formula	case	theory	remark	shortest O(adsorbate)-Y(surface) bond length [Å]	closest H···F hydrogen-bonding contact, adsorbate O-H as donor [Å]	largest change in O–H bond distance upon adsorption [Å]
OH adsorbed on fluorinated bixbyite Y2O3(111), with 9.3 F per nm²	coverage 0.52 per nm², intact	r2SCAN+rVV10	a self-trapped state could be lower; the gap nearly closes, so it's sensitive to the cell and method; one of several forms of this termination; a bond of the surface opens	2.36	1.84	0.000